Computed values

Compound & Case & Method & Remark & Result \\
\hline
gaseous Si(NMe2)2(NEtMe) & name: bis(dimethylamido)(ethylmethylamido)silicon & PBE0-D3(BJ)//ωB97X-D3(BJ) & not checked against measurements & vertical ionization potential 6.14 eV; adiabatic IP 4.93 eV; electron affinity (vertical) -0.01 eV; adiabatic electron affinity (AEA) 0.92 eV; vertical detachment energy (VDE) of the anion 1.66 eV \\
gaseous YCl3(PH3) & name: trichloro(phosphine)yttrium & ωB97M-V//ωB97X-D3(BJ) & not checked against measurements & vertical ionization potential 11.06 eV; adiabatic IP 9.76 eV; electron affinity (vertical) 0.17 eV; adiabatic electron affinity (AEA) 0.89 eV; vertical detachment energy (VDE) of the anion 1.30 eV \\
gaseous Ti(SiH3)Cl3 & name: trichloro(silyl)titanium & PBE0-D3(BJ)//ωB97X-D3(BJ) & not checked against measurements & vertical ionization potential 9.53 eV; adiabatic IP (cation undergoes rearrangement) 7.75 eV; electron affinity (vertical) 2.11 eV; adiabatic electron affinity (AEA) 2.69 eV; vertical detachment energy (VDE) of the anion 3.07 eV \\
gaseous B2(OH)4 & name: tetrahydroxydiboron & ωB97M-V//ωB97X-D3(BJ) & - & vertical ionization potential 10.91 eV \\
gaseous InHF2 & name: difluorohydridoindium & CCSD(T)//ωB97X-D3(BJ) & not checked against measurements & vertical ionization potential 12.90 eV; adiabatic IP (cation undergoes rearrangement) 8.92 eV; electron affinity (vertical) 0.23 eV; adiabatic electron affinity (AEA) 1.50 eV; vertical detachment energy (VDE) of the anion 2.54 eV \\
gaseous HfCl3(NSi2H6) & name: trichloro(disilylamido)hafnium & B2GP-PLYP-D3(BJ)//ωB97X-D3(BJ) & not checked against measurements & vertical ionization potential 10.32 eV; adiabatic IP 9.58 eV; electron affinity (vertical) 0.09 eV; adiabatic electron affinity (AEA) 0.87 eV; vertical detachment energy (VDE) of the anion 2.17 eV \\
gaseous InH2Ph & name: dihydrido(phenyl)indium & CCSD(T)//ωB97X-D3(BJ) & not checked against measurements & vertical ionization potential 9.27 eV; adiabatic IP 8.61 eV; electron affinity (vertical) 0.40 eV; adiabatic electron affinity (AEA) 0.68 eV; vertical detachment energy (VDE) of the anion 1.31 eV \\
gaseous WCl5(OiPr) & name: pentachloro(isopropoxo)tungsten & ωB97M-V//ωB97X-D3(BJ) & not checked against measurements & vertical ionization potential 10.60 eV \\
gaseous PO2Br & name: bromodioxophosphorus & B2GP-PLYP-D3(BJ)//ωB97X-D3(BJ) & not checked against measurements & vertical ionization potential 11.90 eV; adiabatic IP 11.89 eV; electron affinity (vertical) 0.78 eV; adiabatic electron affinity (AEA) 2.26 eV; vertical detachment energy (VDE) of the anion 3.45 eV \\
gaseous TaI & name: tantalum monoiodide & CCSD(T)//ωB97X-D3(BJ) & not checked against measurements; a ground state's spin is unsure & vertical ionization potential 6.91 eV; adiabatic IP 6.86 eV \\
gaseous SiOBr2 & name: dibromooxosilicon & B2GP-PLYP-D3(BJ)//ωB97X-D3(BJ) & - & vertical ionization potential 10.97 eV; adiabatic IP 10.42 eV \\
gaseous i-C3F7I & name: heptafluoro-2-iodopropane & PBE0-D3(BJ)//ωB97X-D3(BJ) & - & vertical ionization potential 10.32 eV; adiabatic IP 10.13 eV \\
gaseous NbF4(NCO) & name: tetrafluoro(isocyanato)niobium & B2GP-PLYP-D3(BJ)//ωB97X-D3(BJ) & not checked against measurements & vertical ionization potential 12.38 eV; adiabatic IP 10.89 eV; electron affinity (vertical) 1.56 eV; adiabatic electron affinity (AEA) 2.32 eV; vertical detachment energy (VDE) of the anion 2.91 eV \\
gaseous PO2I & name: iododioxophosphorus & PBE0-D3(BJ)//ωB97X-D3(BJ) & not checked against measurements & vertical ionization potential 10.79 eV; adiabatic IP 10.62 eV; electron affinity (vertical) 1.08 eV; adiabatic electron affinity (AEA) 2.44 eV; vertical detachment energy (VDE) of the anion 3.48 eV \\
gaseous SiF3(OH) & name: trifluoro(hydroxy)silane & B2GP-PLYP-D3(BJ)//ωB97X-D3(BJ) & not checked against measurements & vertical ionization potential 13.87 eV; adiabatic IP 12.79 eV \\
gaseous InCl(OH) & name: chloro(hydroxo)indium & PBE0-D3(BJ)//ωB97X-D3(BJ) & not checked against measurements & vertical ionization potential 8.90 eV; adiabatic IP 7.94 eV; electron affinity (vertical) 2.22 eV; adiabatic electron affinity (AEA) 2.83 eV; vertical detachment energy (VDE) of the anion 3.27 eV \\
gaseous AlMe2(AsH3) & name: (arsine)dimethylaluminium & PBE0-D3(BJ)//ωB97X-D3(BJ) & not checked against measurements & vertical ionization potential 6.16 eV; adiabatic IP 5.34 eV; electron affinity (vertical) 0.29 eV; adiabatic electron affinity (AEA) 0.68 eV; vertical detachment energy (VDE) of the anion 0.94 eV \\
gaseous As(NMe2)2 & name: bis(dimethylamido)arsenic & B2GP-PLYP-D3(BJ)//ωB97X-D3(BJ) & not checked against measurements & vertical ionization potential 6.27 eV; adiabatic IP 5.73 eV; electron affinity (vertical) 0.29 eV; adiabatic electron affinity (AEA) 0.80 eV; vertical detachment energy (VDE) of the anion 1.13 eV \\
gaseous WCl3(NH2) & name: amidotrichlorotungsten & r2SCAN-D4//ωB97X-D3(BJ) & not checked against measurements & vertical ionization potential 7.55 eV; adiabatic IP 7.17 eV; electron affinity (vertical) 0.97 eV; adiabatic electron affinity (AEA) 1.78 eV; vertical detachment energy (VDE) of the anion 2.52 eV \\
gaseous AuMe(C2H4) & name: (ethylene)(methyl)gold & CCSD(T)//ωB97X-D3(BJ) & not checked against measurements & vertical ionization potential 8.91 eV; adiabatic IP 8.67 eV; adiabatic electron affinity (AEA) 0.12 eV; vertical detachment energy (VDE) of the anion 1.23 eV \\
gaseous AsO2Cl & name: chlorodioxoarsenic & CCSD(T)//ωB97X-D3(BJ) & not checked against measurements & vertical ionization potential 12.17 eV; adiabatic IP 11.65 eV; electron affinity (vertical) 1.27 eV; adiabatic electron affinity (AEA) 2.88 eV; vertical detachment energy (VDE) of the anion 3.84 eV \\
gaseous CoHCl & name: chlorohydridocobalt & B2GP-PLYP-D3(BJ)//ωB97X-D3(BJ) & not checked against measurements & vertical ionization potential 10.82 eV; adiabatic IP (cation undergoes rearrangement) 8.31 eV; electron affinity (vertical) 2.23 eV; adiabatic electron affinity (AEA) 2.23 eV; vertical detachment energy (VDE) of the anion 2.26 eV \\
gaseous SiMe2(tBu) & name: (tert-butyl)dimethylsilicon & B2GP-PLYP-D3(BJ)//ωB97X-D3(BJ) & not checked against measurements & vertical ionization potential 7.03 eV; adiabatic IP 6.02 eV; electron affinity (vertical) 0.30 eV; vertical detachment energy (VDE) of the anion 1.42 eV \\
gaseous Ge(dmamp)2 & name: bis(1-dimethylamino-2-methyl-2-propoxo)germanium & ωB97M-V//ωB97X-D3(BJ) & not checked against measurements & vertical ionization potential 7.19 eV; adiabatic IP 6.39 eV \\